{"formula": "4H-SiC", "sg": "P63mc", "case": "Mn on Si's site, 4H polytype, charge 0, spin 3/2, on the hexagonal site of Si, about C3v symmetry, nucleus: C with 3 Si at 1.87 to 1.89 Å and 1 Mn at 1.97 Å, 1.97 Å from the atom with the most spin, mean of 3 alike", "xc": "HSE06", "remark": "may be spin-contaminated", "smallest-magnitude principal component of the carbon-13 HFC tensor [MHz]": -15.6, "¹³C hyperfine tensor eigenvalue with the second-largest absolute value [MHz]": -18.2, "largest-magnitude principal value of the ¹³C hyperfine tensor [MHz]": -30.5, "core contribution to A_iso(¹³C) [MHz]": 7.35}